First-principles data

Calculations on an O atom (bonded to 2 In, 1 Ga and 1 Zn; 3.48 Å from the defect) at interstitial H (charge +1; as a hydroxyl; nearest metals Zn at 2.3 Å, Zn at 2.4 Å, Zn at 2.5 Å, In at 2.5 Å and In at 2.7 Å) in glassy InGaZnO4 with DFT-r2SCAN (remark: such values missed their lab check; a learned potential made the glass) yield a ¹⁷O NMR quadrupolar coupling parameter C_Q of 1.51 MHz and an electric-field-gradient (EFG) asymmetry η of 0.84.